Calculated properties

Compound  Symmetry  Case  Theory  Remark  Result
Hg3SSe2  Imm2  -  PET-MAD-S 1.6 (machine-learned potential)  -  volume per atom 28.5 A^3/atom
niobium diselenide (NbSe2)  P6_3/mmc  -  PBE+D3(BJ)  -  out-of-plane (c-axis) ρλ product 27.67 10⁻¹⁶ Ω m²
Si2GeSn  R3m  biaxially strained by +1.5% in the (10-10) plane  LDA  -  computed band gap E_g 0.00 eV
PdSeS  P21/c  -0.5% uniaxial strain along [001]  r2SCAN+rVV10  -  volume per atom 20.5 A^3/atom
Nb2CN  R-3m  +1% biaxial strain in the (10-10) plane  PBEsol  -  DOS near E_F (about ±0.2 eV) 0.315 states/eV per atom; ⟨v_F⟩ 7.172 10⁵ m/s; strain energy 3.779 meV per atom; average in-plane normal stress (+ tensile, − compressive) 5.809 GPa
zirconium dibromide (ZrBr2)  -  2D form, cell parameters taken from ZrI2  HSE06@PBE  -  computed minimum direct band gap 0.886 eV
BaPbRu2O6  Imm2  -  r2SCAN  -  total magnetic moment per atom 0.40 μB per atom
PtRh2Al3  Cmmm  -  PW91  -  DOS near E_F (about ±0.2 eV) 0.264 states/eV per atom
SnGe  P3m1  -3.6% uniaxial strain along [0001]  GFN1-xTB (tight binding)  -  strain energy 9.249 meV per atom; uniaxial stress (tension positive) -2.630 GPa
Al2NP  R3m  biaxially strained by +3% in the (0001) plane  LDA  without LO-TO splitting  highest phonon wavenumber at q = 0 (without LO–TO splitting) 649 cm⁻¹
HoMn12B6  R-3m  -  PBE  -  heat of formation -0.27 eV/atom
HgZn3Se2Te2  Pmm2  -  PBEsol  without LO-TO splitting  highest phonon wavenumber at q = 0 (without LO–TO splitting) 210 cm⁻¹